Th2Au (I4/mcm) by r²SCAN => bulk modulus 84 GPa
cesium strontium trifluoride (Pm-3m) by r2SCAN0 => calculated band gap 9.67 eV